Simulation summary

PBEsol on r²SCAN+rVV10 geometries gives a free-standing (-111) slab of monoclinic (P21/c) HfO2 with 6 cation layers (1 substitutional Ca (Hf site, second cation layer) and 1 V_O per 44 Å² supercell, clean slab) (remark: not checked against measurements) a solution energy (taking up rock-salt CaO and giving off monoclinic HfO2) of 1.170 eV per Ca and a doping-induced change in the vacuum level difference (dopant-side surface minus opposite surface) of -0.36 eV.